Computed values

Calculations on Mn incorporated on the Ti sublattice in tetragonal STO (I4/mcm) (charge -1, spin 2, about C1 symmetry, nucleus: Mn with 6 O at 1.92 to 2.10 Å, part of the defect and with the most spin) with PBEsol on HSE06 geometries (remark: transition-metal guests' couplings missed their lab check; some of the distortion may be the host's own; the orbital term is left out, and may be large) yield a ⁵⁵Mn isotropic hyperfine coupling constant of -113 MHz and a ⁵⁵Mn anisotropic hyperfine coupling b (A∥ = a + 2b) of 28.9 MHz.
Calculations on an ordered monolayer of the thiol C11H24OS (R-SH → RS* + ½ H2, R = 11-hydroxyundecyl) on clean nickel (111) surface (surface density 4.81 molecules per nm², 1 in each cell) with optB88-vdW on rev-vdW-DF2 geometries (remark: not checked against measurements) yield an energy change per molecule on reaction of the gas with the uncoated surface (negative if energy is released) of -2.93 eV.
Calculations on C incorporated on the O sublattice next to Ga incorporated on the Hf sublattice in HZO (Pc) (ordered alloy, lowest-energy configuration for each charge state) with r²SCAN (remark: not checked against measurements) yield a relaxation volume in charge state -3 with the Fermi level at the valence band maximum of 10.1 Å3, a relaxation volume of the defect with charge -3, electron chemical potential at the CBM of 3.8 Å3, a dE_f/dε_∥ ((001) biaxial strain, tension positive, charge state -3, E_F = E_VBM) of -128 meV/% and a strain coefficient of the formation energy for uniaxial stress along [100], tension positive, charge state q = -3, E_F = VBM of 34 meV/%.
With HSE06 on r2SCAN+rVV10 geometries, we obtain for polar orthorhombic (Pca21) ZrO2 with Zn on 3.12% of the cation sites and compensating vacancies on 1.56% of the O sites ((001) film at -2% biaxial strain, one quasi-random Zr31ZnO63 cell, uniform polarization reversal through the tetragonal structure) a theoretical band gap (at the transition state) of 5.30 eV.
With HISS, we obtain for F on O's site in wurtzite BeO (P63mc) (net spin 1 μB at charge -2 and 0 μB at charge -3, in a metastable form at charge -3) (remark: one charge is never the lowest (negative U); such values missed their lab check) a relaxation energy in charge state -2, from the equilibrium geometry of charge state -3 of 1.74 eV, a dimensionless Huang–Rhys coupling constant S for the defect relaxing in charge state -2 from its charge -3 geometry of 33, an effective phonon energy ħΩ in charge state -2, along the -2/-3 configuration coordinate of 46 meV, a relaxation energy in charge state -3, from the equilibrium geometry of charge state -2 of 2.11 eV, a dimensionless Huang–Rhys coupling constant S for the defect relaxing in charge state -3 from its charge -2 geometry of 35 and an effective phonon energy ħΩ in charge state -3, along the -2/-3 configuration coordinate of 54 meV.
Calculations on Nb incorporated on the Al sublattice in Al₄Sb₃As (P4̄3m) (alloy with ordered site occupancies) with HSE (remark: spin-orbit coupling matters here, and is left out; less sure for a partly filled d or f shell; a charge may not be stable) yield an E(0/−1) - E_VBM of 1.39 eV and an E_CBM - E(0/−1) of 0.04 eV.
Calculations on a surface Ti atom (bonded to 5 N, and to Cl of the adsorbate; 0.1 Å above the adsorbate-free surface's top heavy atom; one of 2 alike) beside the adsorbed product of the step TiCl3* → TiCl2* + Cl* (earlier: TiCl4 dissociates at its bond to Cl) on clean TiN(100) surface (adsorption density 0.86 nm⁻²) with PBEsol ΔSCF on r2SCAN+rVV10 geometries (remark: its lab check passed, but had no case like this; its calibration, in a metal, may not carry over; the product may have lower forms) yield an E_B(Ti 2p3/2) (E_F = 0, calibrated to one experimental line) of 455.24 eV.
With r2SCAN+rVV10, we obtain for the etch reaction NiCl2(s) + 2 NH3(g) → Ni(NH2)2(g) + 2 HCl(g) of NiCl₂ bulk phase (R-3m) (remark: another spin state is close in energy) a ΔE_overall per atom removed of 4.72 eV.
With r²SCAN, we obtain for an In atom (bonded to 4 O; to 6 O without the defect; 3.59 Å from the defect) at an O vacancy holding two H (charge 0; as two H on metals; the missing O was bonded to 2 In and 2 Ga; nearest metals Ga at 1.6 Å, Ga at 1.9 Å, In at 2.9 Å, In at 3.4 Å and In at 3.5 Å) in amorphous mixed oxide of indium, gallium and zinc in the atomic proportions 3:2:1 (remark: not checked against measurements; a learned potential made the glass; includes a lasting rearrangement of the glass; with the core hole its sign may differ) a ΔE_B(In 1s, initial state) with respect to the pristine-film In average of 0.59 eV and an In 1s BE shift (initial state only, same atom, defective minus pristine) of 0.39 eV.
Calculations on Fe incorporated on the vanadium sublattice in vanadium mononitride (P6̄m2) (chemical potentials bounded by the elemental phases or spontaneous vacancy formation, competing compounds not considered) with optB86b-vdW on r2SCAN geometries (remark: not checked against measurements) yield a Fe impurity formation energy in the V-rich limit, referenced to bulk Fe of 2.79 eV and a Fe impurity formation energy in the N-rich limit, referenced to bulk Fe of 0.05 eV.
Calculations on Hf on Si's site next to N on O's site in alpha-quartz SiO2 (P3221) (charge +1, spin 1, about C1 symmetry, nucleus: N with 1 Si at 1.81 Å and 1 Hf at 2.33 Å, part of the defect and with the most spin) with HSE yield a p-orbital spin population in the atom's PAW sphere of 1.180 electrons.
With r²SCAN, we obtain for an O atom (bonded to 1 In and 2 Ga; 2.90 Å from the defect) at an O vacancy with one H 2.5 Å away (charge +1; as H on metal; the missing O was bonded to 3 Ga; the metals nearest to the vacant site are Ga at 1.8 Å, Ga at 2.2 Å, Ga at 2.3 Å, Zn at 2.8 Å and Ga at 3.1 Å) in amorphous mixed oxide of indium, gallium and zinc in the atomic proportions 1:4:1 (remark: not checked against measurements; a learned potential made the glass; without the cell's charged background, about 0.2 eV higher per unit of positive charge; with the core hole its sign may differ) a ΔE_B(O 1s, initial state) with respect to the pristine-film O average of -0.47 eV and an O 1s BE shift (initial state only, same atom, defective minus pristine) of 0.19 eV.
With B3LYP-D4/C-PCM with no outer waters, we obtain for the uncharged aqueous species [Pt(C₂O₄)(OH)₂(H₂O)₂] (octahedral, singlet, ligand bound by 2 carboxyl O; ligand, in any protonation state: oxalate) a highest harmonic vibrational frequency of 3762 cm-1.
Calculations on an In atom (with a share of the trapped electrons; neighbours O at 2.13, 2.20, 2.24, 2.25 and 2.36 Å; nearest metal Ga at 2.97 Å; 2.1 Å from the defect) at an O vacancy with one H 2.4 Å away (charge -1; as H on metal; the missing O was bonded to 3 In and 1 Ga; the metals nearest to the vacant site are Ga at 1.4 Å, In at 1.9 Å, In at 2.1 Å, In at 2.5 Å and Ga at 3.4 Å) in amorphous form of InGaZnO₄ with HSE06 on r2SCAN geometries (remark: such values missed their lab check, which had only other elements; a learned potential made the glass; it may ionize in a larger cell; metals trap two of the electrons, and in HSE06 such forms are almost never as stable as charge +1) yield a ¹¹⁵In quadrupole coupling C_Q (eQV_zz/h) of 160 MHz and an EFG tensor asymmetry of 0.68.
With rev-vdW-DF2, we obtain for the elementary step HCOOH* → HCOO* + H* on Br-covered Mo(321) with 6.3 preadsorbed Br atoms per nm² (simulation cell of 1.11 nm² in the surface plane) (remark: this method missed its lab check on clean surfaces' barriers) an activation energy from the adsorbed reactant of 0.33 eV, a transition-state energy relative to the separately adsorbed products of 1.37 eV and a ΔE_TS relative to the clean surface (gas-phase reference for both) of 0.58 eV.
Calculations on an In atom (with a share of the trapped electrons; neighbours O at 2.10, 2.21, 2.23 and 2.56 Å; nearest metal Zn at 2.57 Å; 2.73 Å from the defect) at interstitial H (charge -1; as a hydroxyl; nearest metals Zn at 2.4 Å, Zn at 2.4 Å, Zn at 2.4 Å, Ga at 2.6 Å and In at 2.7 Å) in amorphous mixed oxide of indium, gallium and zinc in the atomic proportions 1:3:2 with HSE06 on r2SCAN geometries (remark: such values missed their lab check, which had only other elements; a learned potential made the glass; metals trap two of the electrons, and in HSE06 such forms are almost never as stable as charge +1; includes a lasting rearrangement of the glass) yield a ¹¹⁵In quadrupole coupling C_Q (eQV_zz/h) of -451 MHz and an EFG tensor asymmetry of 0.17.
Calculations on MeCpH adsorbed on Al-terminated D023-ZrAl3(110) (MeCpH: 1-methylcyclopentadiene) with rev-vdW-DF2 yield a shortest C-Al distance (adsorbate C, surface Al) of 2.10 Å and a largest C-C bond length inside the adsorbate of 1.53 Å.
Calculations on an H atom (neighbours Ga at 1.61 Å (which has 3 O), Ga at 2.03 Å (4 O); nearest O at 2.61 and 2.63 Å) at an O vacancy holding one H (charge 0; as H on metal; the missing O was bonded to 3 Ga; nearest metals Ga at 2.0 Å, Ga at 2.0 Å, Ga at 2.1 Å, Ga at 3.2 Å and Ga at 3.4 Å) in amorphous Ga-Zn oxide (Ga:Zn = 5:1) with r²SCAN (remark: a learned potential made the glass; it may ionize in a larger cell; this form is never the stable one in HSE06) yield an integrated s spin density within the atom's PAW sphere of 0.006 electrons.
With r2SCAN molecular dynamics, we obtain for a lattice S atom given an initial recoil energy in molybdenum disulphide (2H, 3-fold Mo-coordinated, 150 atoms at 0 K, r2SCAN+rVV10 cell, knock-on direction ~3° off [0001], 47° off a bond direction, 0.2 Å miss distance to the S atom 3.1 Å downstream, E_PKA = 32.6 eV, one trajectory) a potential energy relative to the perfect crystal at 38.99 fs of 13.91 eV, a potential energy relative to the perfect crystal at 60.19 fs of 19.17 eV, a potential energy relative to the perfect crystal at 87.48 fs of 22.42 eV, a potential energy relative to the perfect crystal at 133.55 fs of 22.23 eV, a potential energy relative to the perfect crystal at 198.4 fs of 21.87 eV and a potential energy relative to the perfect crystal at 295.28 fs of 17.91 eV.
Calculations on the decomposition of surface-bound CH₃CH₂CH₂CH to surface-bound CH₃CH₂CH₂C and hydrogen adatom on Rh(100) with optB88-vdW//rev-vdW-DF2 (remark: not checked against measurements) yield a reaction energy with each species adsorbed separately of -0.78 eV.
With DD-r2SCAN, we obtain for Ba incorporated on the Hf sublattice next to interstitial Cu in monoclinic hafnia (most stable geometry for each charge state) (remark: not checked against measurements) an E(0/−1) - E_VBM of 3.43 eV, a pressure dependence of the (0/-1) level above E_V, d(E_T − E_V)/dP of -22 meV/GPa and a pressure coefficient of the energy separation from the (0/-1) level up to the CBM of 30 meV/GPa.
Calculations on TiO₂ in the rutile structure with Ti partially replaced by Ga and V (1 and 1, respectively, in 16 formula units) (most stable ordering identified (Cm), optimized at zero stress) with HSE06 on r2SCAN+rVV10 geometries (remark: not checked against measurements) yield a theoretical band gap of 3.02 eV.
Calculations on the reaction PtO(Cp)* → PtO* + (Cp)* on Pt(111) with harmonic transition-state theory on r2SCAN+rVV10//rev-vdW-DF2 (remark: the same calculation in rev-vdW-DF2 missed its lab check on barriers) yield a log10(k_rev/s⁻¹) at 300 °C, per site at unit coverages of 5.5.
Calculations on polar orthorhombic Hf₀.₅Zr₀.₅O₂ (space group 29) with cation-site Gd at 6.25% and compensating O vacancies on 1.56% of the O sublattice ((001) epitaxial film, +2% biaxial strain, alloy modeled by one Hf₁₅Zr₁₅Gd₂O₆₃ SQS, polarization reversal of 32 formula units along the lowest path found without constraints) with HSE06 on r2SCAN+rVV10 geometries (remark: 4f levels left out) yield a theoretical band gap (at the transition state) of 4.95 eV.
Calculations on the gas-phase ligand exchange Rh(EtCp)(CO)2 + AlCl3 → RhCl(CO)2 + Al(EtCp)Cl2 with ωB97X-D3(BJ) yield an internuclear separation of the reacting Rh–C bond in the first reactant of 2.22 Å, a MBO of the reacting Rh–C bond in reactant 1 of 1.67, a q_Hirshfeld(Rh) in the first reactant of 0.21 e, a R_Al–Cl (reacting bond in reactant 2) of 2.07 Å, a MBO of the reacting Al–Cl bond in reactant 2 of 1.27 and a net atomic charge of Al in the second reactant from Hirshfeld analysis of 0.54 e.
With r²SCAN, we obtain for oxygen vacancy with 2 incorporated hydrogen atoms near the interface of amorphous HfO₂ on amorphous SiO₂ (distance from interface 1 into the amorphous HfO₂: 2.7 Å) (remark: one site in one model; includes a wider rearrangement of the stack; a lower structure may be missing; not checked against measurements) an E_bind (>0 if bound) with respect to 2 separate H_i at 3.8 Å inside a-HfO₂, E_F at the a-HfO₂ mid-gap of -0.74 eV.
With ωB97X-D3(BJ), we obtain for gaseous WCl5(NiPr2)⁻ (doublet, anion of: pentachloro(diisopropylamido)tungsten) a widest Cl–W–N angle of 180 °.
With ωB97M-V//PBE0-D3(BJ), we obtain for the gas-phase reaction CHCCHCCO → CHCCCCO + H an enthalpy of reaction at 298 K of 346.3 kJ/mol.
With r2SCAN+rVV10, we obtain for the ligand transfer F* + GaCl3 → Cl* + GaFCl2, which hands Cl to a top Al atom (originally bonded to 2 O and 2 F) on fluorine-passivated α-Al₂O₃(0001) with 10.2 fluorine atoms per nm² (lateral cell area of 1.37 nm²) (remark: the starting site has a lower form) a bond length of the newly formed Cl–Al bond in the product state of 2.06 Å.
Calculations on a free-standing 0.87 nm thick (111) film of TiSi2 (Fddd) (with a the shortest axis and c the longest, 14 atomic layers, both faces Si-terminated and cut 0.28 Å above the next Si layer, with 4.4 N atoms/nm² adsorbed in an ordered layer on the top face, 300 K, current along [1-10]) with PBEsol on rescaled r2SCAN geometries (remark: not checked against measurements) yield a ballistic conductance per width G/W at -0.2 eV relative to the Fermi level of 4.94 G₀/nm, a ballistic conductance per width G/W at -0.1 eV relative to the Fermi level of 4.66 G₀/nm, a ballistic conductance per width G/W at +0.1 eV relative to the Fermi level of 4.58 G₀/nm and a ballistic conductance per width G/W at +0.2 eV relative to the Fermi level of 4.11 G₀/nm.
Calculations on dissociation of adsorbed SiH₂Cl₂ into adsorbed SiH₂Cl and adsorbed Cl on Ni-terminated δ-Ni₂Si(100), axes ordered b < a < c, at a CH₂CHCH₂ precoverage of 2.9 nm⁻² (simulation cell of 1.05 nm² in the surface plane) with rev-vdW-DF2 (remark: this method missed its lab check on clean surfaces' barriers; the layer rearranges into a higher form than its reference, and a lower one may exist) yield an activation energy from the adsorbed reactant of 1.01 eV, a transition-state energy relative to the separately adsorbed products of 1.19 eV, a transition-state level on the energy profile, with the gas-phase reactant as zero of -0.28 eV and a ΔE_TS relative to the clean surface (gas-phase reference for both) of 1.00 eV.
With LC-ωPBE-D3(BJ)/SMD//B3LYP-D4, we obtain for the aqueous cleavage of the Ti-N bond of Ti(OOH)(OH)2-NHTi(OH)3 (a cluster model of titanium nitride in peroxide) by HCl (3 further explicit waters, etchant at 1 mol/L, its parts already together, an alternative to the lowest path found, a path on which the metal first binds the new group) (remark: this method missed its lab check; rough, as a constrained structure stands in for a saddle; the metal has fewer neighbors than in many solids, so may react far more easily than its film; the metal may hold too few waters; ωB97M-V's barriers on metals are below measured ones; forms with a further bridge, which can be much lower, were left out) a Gibbs free energy of activation ΔG‡ at 25 °C for the greatest climb from the reactants or any previously reached minimum of 71.6 kJ/mol.